* InGaZnO4 (P2/m), Si–vacancy complex (Si(Ga)–V(In)), Ga and Zn ordered in rows, charge -1, spin 1/2, on the In site with 6 O at a mean 2.19 Å, about C1 symmetry, nucleus: In with 6 O at 2.14 to 2.24 Å, 5.06 Å from the atom with the most spin: HSE06 ¹¹⁵In nuclear quadrupole coupling constant 164 MHz, asymmetry of the EFG tensor 0.76, spin density integrated over the atom's Voronoi cell 0.000 electrons
* product complex of the gas-phase ligand exchange Cu(dmap)2 + SiH2Cl2 → Cu(dmap)Cl + SiH2ClOCH(CH2N(CH3)2)(CH3), doublet; dmap: 1-dimethylamino-2-propoxide: ωB97X-D3(BJ) Si-O internuclear distance for the bond formed in going from reactants to products 1.65 angstrom, Si-O Mayer bond order (bond formed by the reaction) 1.06
* RuCpEt(CO)2 adsorbed on bare W(110), coverage 0.88 per nm², intact: rev-vdW-DF2 d_min(C_ads-W_surf) 2.06 angstrom
* N2 on tetragonal WSi2(112) with Si termination: rev-vdW-DF2 (remark: this method missed its lab check) energy of adsorption (negative = exothermic) -0.13 eV, formation energy (reference species: NH3(g), H2(g)) 1.56 eV
* Si0.5Ge0.5(100)-(2×1):H (one H per dimer atom), etch step (*Ge)(*GeH)(*Si)SiH + HCl(g) → (*GeH)(*Si)SiHCl + *GeH (HCl breaking the Si-Ge back bond), Si site with initial bond lengths Si–H 1.49 Å, Si–Si 2.36 Å, Si–Ge 2.40 and 2.45 Å, cleavage of the 2.40 Å bond, 1.22 nm² surface cell: transition-state theory on HSE06-D3(BJ)//r²SCAN+rVV10 with a ωB97M-V cluster correction (remark: r2SCAN+rVV10 missed its lab check on barriers; a lower path may exist; one random arrangement of the alloy) log10(r/s⁻¹) for barrier crossing per vacant site from the gas at 1 Torr and 25 °C -19.4, log10(r/s⁻¹) for barrier crossing per vacant site from the gas at 1 Torr and 250 °C -9.7, log10(r/s⁻¹) for barrier crossing per vacant site from the gas at 1 Torr and 600 °C -4.4, common logarithm of the rate coefficient in s⁻¹ for crossing the barrier from the adsorbed state at 25 °C -13.5, common logarithm of the rate coefficient in s⁻¹ for crossing the barrier from the adsorbed state at 250 °C -2.6
* CH3N(CH3)CH2CN(CH3)CH3_ads on cobalt (0001): RPBE//rev-vdW-DF2 (remark: the same calculation in rev-vdW-DF2 missed its lab check) formation energy relative to CH4(g), NH3(g) and H2(g) 8.44 eV
* bare Cu(111), reaction benzotriazole → C6H5N3* (with its ring open), 0.88 nm² cell: optB88-vdW//r²SCAN+rVV10 (remark: r2SCAN+rVV10 missed its lab check on barriers) activation energy Ea referenced to the adsorbed state 1.05 eV, transition-state level, with the zero of energy at the separated reactants 0.18 eV
* gas-phase reaction Te(NEtMe)2 → Te(NHMe)(NEtMe) + C2H4: transition-state theory on ωB97M-V//PBE0-D3(BJ) (remark: not checked against measurements) base-10 logarithm of the high-pressure limiting rate constant (in s⁻¹) at 200 °C -17.0, base-10 logarithm of the high-pressure limiting rate constant (in s⁻¹) at 300 °C -11.7, base-10 logarithm of the high-pressure limiting rate constant (in s⁻¹) at 400 °C -7.9
* (001)-oriented monoclinic HfO2 on amorphous SiO2, O atom (bonded to 4 Hf at 2.07 to 2.79 Å; 1.9 Å from the defect's centre; 2.2 Å into the monoclinic HfO2 from the interface) at an O vacancy (charge +2; 1.5 Å into the monoclinic HfO2 from the interface) in a stack: HSE06 (remark: one small model of the interface) ground-state intrinsic atomic orbital charge q_IAO of O -0.82 e
* h-BN on monolayer WSe2, mean line of the regular N atoms inside the h-BN in a stack: r²SCAN ΔSCF on HSE06+D3(BJ) geometries (remark: one small model of the interface) core-level N 1s binding energy (from the valence band maximum of monolayer WSe2, calibrated to one measured line) 397.41 eV
* dissociation of SiN* into N* and Si* on Si-terminated C54 TiSi2(111): optB88-vdW//rev-vdW-DF2 (remark: not checked against measurements; the surface itself rearranges) reaction energy for separately adsorbed reactants and products 0.00 eV
* IrSi (Pnma), 0.2 at.% excess Ir: RPBE + transition-state theory with r²SCAN vibrations (remark: the same calculation in r2SCAN missed its lab check on diffusion in compounds; the perfect crystal would probably distort at 0 K; a lower path may exist; the crystal distorts easily, so it may depend on the cell; may not be converged with the cell's size) Arrhenius activation energy of the a-axis net-transport diffusion coefficient (not the tracer one) of Ir at 300 °C 1.87 eV, log10 of the mass-transport (non-tracer) diffusion coefficient of Ir along the a axis in cm²/s at 100 °C -31.3, log10 of the mass-transport (non-tracer) diffusion coefficient of Ir along the a axis in cm²/s at 300 °C -22.5, log10 of the mass-transport (non-tracer) diffusion coefficient of Ir along the a axis in cm²/s at 400 °C -20.0
* Ru (P6_3/mmc), brittle cleavage along a (0001) sheet of Sc solutes occupying Ru lattice sites, Sc coverage 3.95 atoms nm⁻² or 1 per 4 primitive 1×1 cells, no net cell charge, cleavage through a 2.13 Å interlayer gap: RPBE on rescaled r²SCAN geometries (remark: the same calculation in r2SCAN missed its lab check) change in relaxed work of separation per Sc atom (bulk-to-surface segregation energy, negative if embrittling) -1.11 eV, change in relaxed work of separation ΔW_sep/W_sep,0 relative to the pure crystal -14.0 %
* Ca-doped tetragonal (P42/nmc) HfO2 with Ca on 6.25% of cation sites and compensating vacancies on 3.12% of O sites, epitaxially strained to the (111) plane of the polar phase at 0% biaxial strain, in its own lowest-energy orientation, single Hf30Ca2O62 SQS: r²SCAN+rVV10 (remark: the tetragonal cell is distorted, and is tetragonal only on average) mean net Bader charge of Ca 1.60 e, mean net Bader charge of Hf 2.73 e, mean net Bader charge of O -1.37 e
* clean TiN(100), reaction [C4H7O]* + Ru(dmbd)(CO)3 → [C4H7O]Ru(dmbd)(CO)2* + CO (Ru(dmbd)(CO)3 = tricarbonyl(2,3-dimethylbutadiene)ruthenium) at a full inhibitor layer of butanal (bound by butanal → C4H7O* + ½ H2; 5.6 per nm²), less one molecule per cell,, surface cell area 1.78 nm²: r²SCAN+rVV10 (remark: not checked against measurements; from a constrained structure, not a true saddle; its electronic state is in doubt) activation energy Ea referenced to the adsorbed state 3.77 eV
* amorphous SiCN:H dielectric whose H atomic fraction is 39% (represented by Si36N22C28H54), one HCl molecule, bottleneck geometry for a single cell: centre to nearest atom of the empty glass 1.8 Å, shortest guest–glass separation H···H 1.83 Å: transition-state theory on r²SCAN+rVV10 (remark: not checked against measurements; the glass is a bond-switching model; for the intact gas, which may also react with the glass; what the saddle joins is unconfirmed; the top is approximate, as no saddle converged; uncertain by an order of magnitude or more; a real film may be far more permeable) decadic logarithm of the gas permeability coefficient in mol·m⁻¹·s⁻¹·Pa⁻¹ for that cell at infinite dilution and 200 °C -15.9, decadic logarithm of the gas permeability coefficient in mol·m⁻¹·s⁻¹·Pa⁻¹ for that cell at infinite dilution and 400 °C -15.5
* wurtzite GaN, W interstitial defect (W(i)), spin-polarized, total moment 1 μB at charge state +3 and 2 μB at charge state +2, not the lowest-energy structure but a metastable one at charge state +2: DD-r²SCAN (remark: such values missed their lab check) E(q = +3, Req of q = +2) − E(q = +3, Req of q = +3) 0.77 eV, dimensionless Huang–Rhys coupling constant S for the defect relaxing in charge state +3 from its charge +2 geometry 36, effective phonon energy ħΩ in charge state +3, along the +3/+2 configuration coordinate 18 meV, E(q = +2, Req of q = +3) − E(q = +2, Req of q = +2) 0.62 eV, dimensionless Huang–Rhys coupling constant S for the defect relaxing in charge state +2 from its charge +3 geometry 31, effective phonon energy ħΩ in charge state +2, along the +3/+2 configuration coordinate 16 meV
* cleavage of hydrogen from surface-bound CH3NH2, with CH3NH and H both staying adsorbed, on TaSi2(10-12) terminated by silicon: r²SCAN+rVV10//rev-vdW-DF2 (remark: not checked against measurements) reaction energy for separately adsorbed reactants and products -0.88 eV
* a-SiO2 with an OH site density of 4.1 sites/nm², reaction O-[C3H9Si]* + TaCl5 → O-TaCl4* + [C3H9Si]Cl at a full inhibitor layer of (dimethylamino)trimethylsilane (bound by SiMe3(NMe2) + H* → SiC3H9* + C2H7N; 2.8 per nm²), surface cell area 1.45 nm²: rev-vdW-DF2//r²SCAN+rVV10 (remark: not checked against measurements; an unconfirmed saddle; one patch of a glass that a learned potential made; the slab has a lower form) transition-state level, with the zero of energy at the separated reactants 1.20 eV, activation energy Ea referenced to the adsorbed state 1.67 eV
* O-transfer step from adsorbed CHCHO to the Pt(111) surface, CHCHO* → C2H2* + O*: optB88-vdW//rev-vdW-DF2 (remark: not checked against measurements) reaction energy for separately adsorbed reactants and products 0.48 eV
* gas-phase dissociative electron attachment e⁻ + LaCl2(NHMe) → LaCl2 + NHMe⁻: B2GP-PLYP-D3(BJ)//ωB97X-D3(BJ) (remark: not checked against measurements) minimum energy thermochemically required for the reaction at 0 K 3.53 eV
* gas-phase reaction BaCl2 → BaCl + Cl: a collision-limit estimate on r²SCAN-D4//PBE0-D3(BJ) (remark: not checked against measurements) upper bound on log10(k∞/s⁻¹) at 200 °C -38.7, upper bound on log10(k∞/s⁻¹) at 300 °C -29.2, upper bound on log10(k∞/s⁻¹) at 400 °C -22.5
* gaseous SiMe2(OEt)⁻, singlet, anion of: ethoxodimethylsilicon: ωB97X-D3(BJ) shortest Si–C bond length (central atom to ligand) 1.936 angstrom, longest Si(center)–C(ligand) distance 1.947 angstrom, R_Si–O 1.759 angstrom, C–Si–C angle 97 deg, smallest C–Si–O valence angle 96 deg, largest carbon–silicon–oxygen bond angle 99 deg
* gaseous (3-aminopropyl)triethoxysilane (APTES), C atom (bonded to 2 H, C and Si), isolated molecular species: r²SCAN on r²SCAN+rVV10 geometries initial-state Bader charge of C (no core hole) -0.68 e, atoms-in-molecules (AIM) charge on C with the core vacancy present and its charge counted -1.40 e